First-principles data

Mn (I4/mmm, tetragonal), pressure: 6 GPa | WC (remark: doubtful: it includes the strain energy of another functional's geometry) | ΔH relative to BCC: -82.74 meV atom⁻¹